First-principles data

Zr2Zn3In (Fmmm)
functional: r²SCAN
DOS(E_F): 0.45 per eV per atom

Al2TiO5 (Cmc21)
functional: r2SCAN shifted to the HSE06 gap
long-wavelength refractive index: 1.91
high-frequency dielectric constant ε_∞: 3.64
n(589 nm): 1.95
optical birefringence (λ → ∞): 0.064
refractive-index anisotropy at 589 nm: 0.072
Abbe number: 34
expt.: Al2TiO5 (Cmcm): refractive index 2.025 (at 589 nm, least principal value)

gibbsite AlO3H3
functional: r2SCAN+rVV10
energy above the ground-state hull: 12 meV/atom
E_coh per atom: 4.67 eV/atom
mass per unit volume: 2.59 g/cm3
expt.: cohesive energy 716.42 kcal/mol (enthalpy of atomisation at 298.15 K), density 2.4 g/cm³ (gibbsite, average for mineral)

AgCaSr (C2/m, No. 12)
functional: r²SCAN
average Bader volume of Sr: 28.0 Å³
average Bader volume of Ca: 27.7 Å³
average Bader volume of Ag: 46.7 Å³

Zr6FeN4 (Cmcm, No. 63)
functional: r²SCAN
magnetic moment per atom: 0.00 μB/atom

Au3AgSr2 (Cm, No. 8)
functional: r²SCAN
C46: 1.6 GPa

CeYS3 (Pnma)
functional: r²SCAN
magnetic moment per atom: 0.20 μB/atom

RhLi2F6 (P4_2/mnm, No. 136)
functional: r²SCAN
first-order pressure coefficient of the electronic gap: -8.5 meV/GPa
theoretical change in band gap per unit volumetric strain: 0.48 eV
theoretical slope of the minimum direct gap vs. ln(V/V_0): 0.45 eV
volume dependence of the magnetic moment, ∂ln m/∂ln V: 0.05
bulk modulus (K): 56.8 GPa

Cr2Sr3O8 (C2, No. 5)
functional: r2SCAN+U
C11: 123 GPa
C12: 56.5 GPa
C13: 64.9 GPa
C22: 125 GPa
C23: 64.5 GPa
C33: 204 GPa

Au2RhMn (I-4m2, No. 119)
functional: r²SCAN
Mn 3d projected DOS at the Fermi level (states/eV per Mn atom): 0.28
Rh 4d projected DOS at the Fermi level (states/eV per Rh atom): 1.09
Au 5d projected DOS at the Fermi level (states/eV per Au atom): 0.15

OsCe2N3 (Immm, No. 71)
functional: r²SCAN
theoretical SOC-corrected band gap: 0.00 eV

Sn2IrZr6 (P-62m, No. 189)
functional: r²SCAN
density of states at the Fermi level with spin-orbit coupling: 0.92 per eV per atom